First-principles data

Q: What does ωB97M-V//ωB97X-D3(BJ) give for gaseous TaCl2(OH) (name: dichloro(hydroxo)tantalum) (remark: a ground state's spin is unsure; spin-contaminated)?
A: The spin degeneracy of the electronic ground state is 1.